Computed values

Task: estimate the r2SCAN+rVV10 with HSE06 band edges result for Ir on B's site in h-BN [P63/mmc].
Answer: most positive stable charge 2 e and lowest stable net charge -3 e

Task: estimate the HSE06 hybrid DFT result for a Si dopant on an O site in HfZrO4 [No. 2] (chemically ordered alloy, 2i lattice site, neighbour shell of 1 Hf, 2 Zr and 1 O with mean radius 2.20 Å).
Answer: most positive stable charge 6 e and lowest stable net charge -2 e

Task: estimate the r2SCAN with HSE06 band edges result for a Nb dopant on a Mg site in MgO [No. 225] (remark: a further charge may be stable).
Answer: most positive stable charge 3 e and lowest stable net charge 0.00 e

Task: estimate the HSE06 hybrid DFT result for Cd on Ge's site in zinc-blende GeSi [F-43m].
Answer: most positive stable charge 0.00 e and lowest stable net charge -2 e

Q: What does r2SCAN with HSE06 band edges give for interstitial Pt in B-Ta2O5 [C2/c] (remark: a lower state may be missing; a further charge may be stable; the carriers may be the host's own; a charge may not be stable)?
A: The most positive stable charge is 6 e.

Q: What does HSE06 hybrid DFT give for Cr on Mo's site in 3R-MoS2 [R3m] (remark: this method missed its lab check)?
A: The most positive stable charge is 0.00 e.

Q: What does DD-RSH-CAM give for a Cr dopant on an Al site in InAl7N8 [No. 8] (alloy with ordered site occupancy, 4b crystallographic site with 4 adjacent nitrogen atoms, 1.89 Å away on average) (remark: this method missed its lab check)?
A: The most positive stable charge is 1 e and the lowest stable net charge is -1 e.

Task: estimate the HSE06 hybrid DFT result for interstitial N in 4H-SiC [P63mc] (remark: a lower state may be missing; a charge may not be stable; this method missed its lab check).
Answer: most positive stable charge 2 e

Q: What does r2SCAN with HSE06 band edges give for a Ru dopant on a Ti site in rutile TiO2?
A: The most positive stable charge is 4 e and the lowest stable net charge is -2 e.

Q: What does r2SCAN with HSE06 band edges give for the Ag interstitial in alpha-Ge (remark: a lower state may be missing; this method missed its lab check)?
A: The most positive stable charge is 1 e and the lowest stable net charge is 0.00 e.

Task: estimate the HSE06 hybrid DFT result for a Bi dopant on a Zr site in tetragonal ZrO2 (remark: this method missed its lab check).
Answer: most positive stable charge 1 e and lowest stable net charge -1 e

Q: What does DD-RSH-CAM give for the Zn interstitial in zincblende GaAs [No. 216] (remark: a lower state may be missing; this method missed its lab check)?
A: The most positive stable charge is 2 e and the lowest stable net charge is 0.00 e.

Q: What does DD-RSH-CAM give for N on O's site in monoclinic HfO2 [P21/c] (on the 4e site with 3 Hf + 1 O neighbours at a mean 2.19 Å) (remark: a further charge may be stable; the carriers may be the host's own; a charge may not be stable; this method missed its lab check)?
A: The most positive stable charge is 5 e.

Q: What does DD-RSH-CAM give for the Cl interstitial in wurtzite InN (remark: a lower state may be missing; this method missed its lab check)?
A: The most positive stable charge is 1 e and the lowest stable net charge is 0.00 e.

Q: What does HSE06 hybrid DFT give for the Cr interstitial in zincblende AlSb (remark: a lower state may be missing; this method missed its lab check)?
A: The most positive stable charge is 1 e.

Q: What does HSE06 hybrid DFT give for P on Se's site in cristobalite-like GeSe2 [I-42d] (remark: not checked against measurements)?
A: The most positive stable charge is 1 e and the lowest stable net charge is -1 e.

Q: What does DD-RSH-CAM give for Mn on Ga's site in zinc-blende GaSb [F-43m] (remark: this method missed its lab check)?
A: The most positive stable charge is 0.00 e and the lowest stable net charge is -1 e.

Task: estimate the HSE06 hybrid DFT result for the C interstitial in Ge4Se3S [No. 2] (alloy with ordered site occupancies) (remark: a lower state may be missing; a charge may not be stable; a further charge may be stable; this method missed its lab check).
Answer: most positive stable charge 2 e

Q: What does DD-RSH-CAM give for the Mo interstitial in wurtzite BeO [No. 186] (remark: a lower state may be missing; the carriers may be the host's own; a charge may not be stable; the guest may have taken a host atom's site; a further charge may be stable; this method missed its lab check)?
A: The most positive stable charge is 6 e.

Task: estimate the r2SCAN with HSE06 band edges result for an As dopant on a Ti site in tetragonal PbTiO3 (remark: this method missed its lab check).
Answer: most positive stable charge 1 e and lowest stable net charge -1 e

Task: estimate the HSE06 hybrid DFT result for the Ni interstitial in ferroelectric LiNbO3 [No. 161] (remark: a further charge may be stable; a lower state may be missing; this method missed its lab check).
Answer: most positive stable charge 4 e and lowest stable net charge 0.00 e

Task: estimate the HSE06 hybrid DFT result for an Ag dopant on a Sn site in tetragonal rutile SnO2.
Answer: most positive stable charge 1 e

Task: estimate the r2SCAN with HSE06 band edges result for the Al interstitial in rhombohedral BaTiO3 [No. 160] (remark: a lower state may be missing; a further charge may be stable).
Answer: most positive stable charge 3 e and lowest stable net charge 1 e

Task: estimate the r2SCAN with HSE06 band edges result for the Li interstitial in rutile MgF2 (remark: a lower state may be missing; a further charge may be stable).
Answer: most positive stable charge 1 e and lowest stable net charge 0.00 e